Simulation summary

Immm K2PtS2(001) on Fm-3m SrO(100) by r²SCAN+rVV10 -> ideal work of separation 0.583 J m⁻², minimum atom–atom distance between film and substrate 2.50 Å, interfacial dipole -1.37 eV
film of InSe(0001) (P6_3/mmc) on CaO(100) (Fm-3m) by r²SCAN+rVV10 with HSE06 band edges -> valence band discontinuity ΔEv (positive if higher in InSe) -0.205 eV, conduction band discontinuity ΔEc (positive if higher in InSe) -4.39 eV
P63/mmc MoSe2(0001) on R-3m Ba2NF(10-14) by r²SCAN+rVV10 -> ideal work of separation 0.600 J m⁻², minimum atom–atom distance between film and substrate 3.37 Å, interfacial dipole 1.99 eV
P-62m TaN(10-11) on Pa-3 SrN2O6(100) by r²SCAN+rVV10 -> minimum atom–atom distance between film and substrate 1.84 Å, interfacial dipole -1.22 eV
I-42d CuInS2(110) on P4/nmm SnO(001) by r²SCAN+rVV10 -> ideal work of separation 0.475 J m⁻², minimum atom–atom distance between film and substrate 2.64 Å, interfacial dipole 1.04 eV
Pnma FeB(001) on I-42d ZnGeAs2(100) by r²SCAN+rVV10 -> minimum atom–atom distance between film and substrate 2.07 Å, interfacial dipole 0.727 eV
P2/c ZnWO4(010) on R-3m NaHF2(01-12) by r²SCAN+rVV10 -> ideal work of separation 0.396 J m⁻², minimum atom–atom distance between film and substrate 2.23 Å, interfacial dipole 0.641 eV
Fm-3m CaO(100) on C2/m Lu2Si2O7(110) by r²SCAN+rVV10 -> ideal work of separation 1.27 J m⁻², minimum atom–atom distance between film and substrate 2.25 Å, interfacial dipole -1.82 eV